DFT results

F on O's site next to Y on Zr's site in monoclinic ZrO2 (P21/c) (charge +1, spin 1/2, on the O site with 3 Zr at a mean 2.09 Å, about C1 symmetry, nucleus: Zr with 7 O at 2.05 to 2.28 Å, 2.18 Å from the atom with the most spin) was studied in PBEsol on HSE06 geometries (remark: the isotropic part lacks core polarization), where its b(⁹¹Zr) (axial hf coupling, A∥ = a + 2b) equals 0.37 MHz.